DFT results

RPBE predicts that Ti at the Σ5 (001) twist GB in fcc Cu (one solute atom per 0.64 nm²) (remark: the same calculation in r2SCAN missed its lab check) has a segregation energy from a substitutional site in bulk Cu (negative if bound) (most stable site) of -0.22 eV.